We ran HISS on oxygen vacancy in 3:1:2 amorphous In-Ga-Zn oxide (In:Ga:Zn cation ratio) (sample #4, 168 atoms) (remark: a learned potential made the glass; not checked against measurements; corrected for the glass's own relaxation) and found that its E_m (long-range, from the deepest site), q = +2 is 2.02 eV.
When interstitial Co in diamond-cubic Ge (Fd-3m) is calculated with HSE06 (remark: this charge state isn't settled), the nearest-neighbor Co-Ge distance (charge state +1) is 2.47 Å.
When SiH(CH3)3(ads) → SiH(CH3)2(ads) + CH3(ads) on W(110) is calculated with harmonic transition-state theory on r2SCAN+rVV10//rev-vdW-DF2 (remark: the same calculation in rev-vdW-DF2 missed its lab check on barriers; the path may rise further; it probably has a faster way to split; only an estimate, as no saddle converged; a reactant or product has no intact minimum), the lg(k_rev/s⁻¹) at 300 °C, site-normalised, unit coverages is -1.5.
When a Mn atom (bonded to 5 C and Mn; one of 2 alike) of gaseous dimanganese decacarbonyl (Mn2(CO)10) (isolated molecule) is calculated with PBEsol ΔSCF on r2SCAN+rVV10 geometries (remark: its lab check passed, but lacked some of these elements; less sure for a transition metal in a compound), the core-level Mn 2p3/2 binding-energy shift (relative to Mn bonded to 8 C in gaseous Mn(MeCp)(CO)3) is 0.79 eV.
When germanium-doped ZrO2, antipolar orthorhombic phase (Pbca), dopant concentration 6.25% of cation sites (in-plane lattice fixed to the polar phase's (111) plane at +1% biaxial strain, most stable orientation of this phase, one Zr30Ge2O64 special quasirandom structure) is calculated with r2SCAN+rVV10, the average QTAIM atomic charge of Ge is 2.48 e, the average QTAIM atomic charge of Zr is 2.69 e and the average QTAIM atomic charge of O is -1.34 e.
We ran RPBE//rev-vdW-DF2 on *CH3CNCH3 → *CH3CNCH2 + *H on the Al/Rh-terminated RhAl(110) facet and found that its transition-state energy relative to the adsorbed reactant is 1.53 eV.
When a zirconium-on-carbon substitution in 4H-SiC (P63mc) (4H, C(k) site, charge state +1, 1 unpaired electron, off-center Zr, free-carrier scattering neglected, defect concentration 1×10²⁰ cm⁻³, directionally averaged) is calculated with PBEsol (partly with r2SCAN force constants) + T-matrix and Boltzmann transport (remark: the same calculation in r2SCAN missed its lab check on dopants that give free carriers; the defect's scattering is probably a little low; leaves out scattering by the defect's spin or reorientation; from a small supercell, whose images affect the defect strongly), the relative lowering of the 300 K lattice thermal conductivity is 71 % and the increase in thermal resistivity at 300 K is 5.8 m K/kW.
When the etch step *SnF + *O + HF(g) + HF(g) → *SnF-F + *O-H + HF(g) (HF splitting its H-F bond over SnF and O, with a second HF as the proton's relay) on fluorinated rutile SnO2(110), with 4.7 terminal F and 4.7 bridging F per nm² (1.29 nm² cell) is calculated with HSE06-D3(BJ)//r2SCAN+rVV10 (remark: not checked against measurements; a higher saddle may lie on the way; other bonds change too; sensitive to the slab's thickness; the product isn't quite the equation's; the saddle covers only a later part of the step; the saddle covers only part of the step), the backward barrier from the surface-bound products is 0.16 eV.
We ran r2SCAN+rVV10 on a surface Ru atom (bonded to H, 6 Al and 4 Ru; level with the adsorbate-free surface's top heavy atom; one of 2 alike) beside reacted SiH3Cl (split into SiH (on Ru), 2 × H (on Ru) and Cl (on Al and Ru)) on bare, unpassivated (110) RuAl (adsorption density 1.00 nm⁻²) (remark: other products may be lower) and found that its length of the Ru–H bond is 1.87 Å, its shortest Ru-Al bond distance is 2.54 Å, its max. Ru-Al bond distance is 2.60 Å, its minimum Ru–Ru bond length is 2.94 Å and its length of the longest ruthenium–ruthenium bond is 3.01 Å.
When the Si primary knock-on atom (PKA) in Si3N4 (β-Si3N4 crystal structure, CN = 4 (N), 182-atom box at 0 K, [-0.23 -0.31 0.54 1] recoil, 41° from a direct hit on a bonded neighbour, N atom 3.8 Å downrange at a lateral offset of 0.8 Å) is calculated with r2SCAN molecular dynamics (remark: not checked against measurements; run without spin, though a magnetic state lies lower), the stored energy of the relaxed damage for a recoil energy of 56.3 eV is 14.99 eV.
When ruthenium in an interstitial position in cubic perovskite SrTiO3 is calculated with DD-RSH-CAM (remark: a lower state may be missing; less sure for a partly filled d or f shell; this method missed its lab check), the (3+/4+) level relative to the valence band maximum is 1.04 eV, the (3+/4+) level's depth below the conduction band minimum is 3.23 eV, the (0/+) level relative to the valence band maximum is 3.34 eV and the donor ionization energy (0/+) is 0.92 eV.
When a-SiO2 of ordinary density, built by bond switching, containing one interstitial Mg atom (in charge state +1, E_F = (E_VBM + E_CBM)/2, averaged over the most favourable site per cell) is calculated with DD-PBE0 on r2SCAN geometries (remark: not checked against measurements; the glass is a bond-switching model), the insertion energy relative to an isolated Mg atom is -1.39 eV.
We ran rev-vdW-DF2 on CH2CC on the Al/Ni-terminated (110) surface of NiAl (remark: this method missed its lab check) and found that its formation energy relative to CH4(g) and H2(g) is 4.37 eV.
When tetrakis(dimethylamido)titanium adsorbed on bare Co(0001) slab (0.84 nm² supercell) is calculated with RPBE//r2SCAN+rVV10 (remark: not checked against measurements; crowded by its periodic images), the non-dissociative adsorption energy (negative if bound) is 1.43 eV.
When the NO(a) → N(a) + O(a) dissociation step on the Mo(111) facet is calculated with rev-vdW-DF2 (remark: not checked against measurements), the ΔE_rxn (species adsorbed separately) is -2.73 eV.
When the gas-phase dissociation GeMeCl3⁺ → GeMeCl2⁺ + Cl is calculated with ωB97M-V//ωB97X-D3(BJ) (remark: not checked against measurements), the ΔE of dissociation at 0 K is 0.94 eV.
When SiClI2 on the Si/Ti-terminated (0001) surface of Ti5Si3 is calculated with rev-vdW-DF2 (remark: the program warned about an electronic state; some starts fell apart, so it may be short-lived), the shortest adsorbate-to-substrate Cl–Ti bond distance is 2.60 Å, the shortest adsorbate-to-substrate Si–Ti bond distance is 2.59 Å, the shortest adsorbate-to-substrate I–Ti bond distance is 2.96 Å, the intra-adsorbate Cl–Si bond length is 2.18 Å and the intra-adsorbate Si–I bond length is 2.57 Å.
When a vacancy on the oxygen sublattice complexed with a vacancy on the oxygen sublattice in HfZrO4 (Pc) (polar orthorhombic, plane-by-plane Hf/Zr (001) stacking, charge q = +2, at the O position with 2 bonds to Hf (d = 2.04–2.13 Å) and 1 to Zr (d = 2.17 Å) and that with 2 bonds to Hf (d = 2.12–2.24 Å) and 2 to Zr (d = 2.15–2.26 Å)) is calculated with r2SCAN (remark: such values missed their lab check, which had only other elements; the frozen core may make Hf's shifts 10 to 20% too large), the Hf 4f binding energy shift relative to defect-free bulk in the initial-state approximation (single atom 1.3 Å from the defect centre) is 0.44 eV, the Hf 4f binding energy shift relative to defect-free bulk in the initial-state approximation (single atom 2.9 Å from the defect centre) is 0.22 eV and the Hf 4f binding energy shift relative to defect-free bulk in the initial-state approximation (single atom 3.1 Å from the defect centre) is 0.04 eV.
When oxygen displaced off-center from the platinum lattice site in Pt2Al3 (P-3m1) is calculated with PBEsol (remark: not checked against measurements), the formation energy relative to the most stable O site in the extreme Pt-rich limit, where a native defect has zero formation energy is 0.00 eV, the formation energy relative to the most stable O site in the extreme Al-rich limit, where a native defect has zero formation energy is 0.00 eV and the relative formation energy of O (most stable site = 0) at chemical potentials midway between the two limits is 0.00 eV.
When the gas-phase dissociation AsMe2Ph⁺ → AsMePh⁺ + CH3 is calculated with ωB97M-V//ωB97X-D3(BJ) (remark: not checked against measurements), the ΔE of dissociation at 0 K is 2.15 eV.
When the aqueous cleavage of the Si-N bond of Si(NH2)3-N(SiH3)2 (a cluster model of silicon nitride) by water (helped by HF) (3 further explicit waters, etchant at 1 mol/L, associative path) is calculated with PBE0-D3(BJ)/SMD//B3LYP-D4 (remark: this method missed its lab check; the change with temperature is unreliable; probably overstates the barrier, as another protonated group would leave first; ωB97M-V's Si-N barriers are far below those from measured etch rates), the log10 of the Eyring rate constant per bond (s⁻¹) at 80 °C and 1 M etchant is -0.1.
When chlorine substituting for oxygen in amorphous gallium zinc oxide with Ga:Zn = 1:1 (oxygen position formerly bound to gallium (1.79 Å) and zinc (1.90, 1.95 Å), electron chemical potential at the CBM, atomic references ½Cl2 and ½O2) is calculated with HSE06 (remark: a learned potential made the glass; not checked against measurements; one site in one model; the ion has left its site, so it's more like an interstitial near a neutral vacancy), the defect formation energy E^f[X^q] for q = -1 is 1.69 eV.
We ran RPBE//rev-vdW-DF2 on dissociation of adsorbed C2H5 into C2H4* and H* on Al-terminated Al3Ta(110) (remark: not checked against measurements) and found that its ΔE_rxn (species adsorbed separately) is 0.91 eV.
When *Al(CH3)F → *Al(CH3) + *F on the Al/Co-terminated CoAl(110) facet is calculated with optB88-vdW//rev-vdW-DF2 (remark: the same calculation in rev-vdW-DF2 missed its lab check), the transition-state energy relative to the adsorbed reactant is 0.61 eV.